DFT results

Q: What does HSE give for a Si dangling bond (backed by three O) near the interface of SiO2 on Si0.5Ge0.5(001) strained to Si (3.6 Å into the amorphous SiO2 from interface 2, total charge 0, reaction: Si-H + NH3 → Si-NH2 + H2) (remark: one path at one site in one model; an end point may not be fully relaxed; the reactants have a lower arrangement; not checked against measurements)?
A: The energy of the initial state with respect to a lone neutral passivated site and a free NH3 molecule is 0.21 eV.

Q: What does r²SCAN give for near-interface trivalent silicon (two Si back bonds, one O back bond), SiO2 on Si(001) (1.2 Å into the Si from interface 1, total charge 0, reaction: Si-H + NH3 → Si-NH2 + H2) (remark: one path at one site in one model; not checked against measurements)?
A: The energy of the initial state with respect to a lone neutral passivated site and a free NH3 molecule is -0.21 eV, the transition-state energy E_TS referenced to the isolated neutral passivated dangling bond and NH3(g) is 0.61 eV and the energy of the final state with respect to the neutral passivated site alone and a free NH3 molecule is -0.33 eV.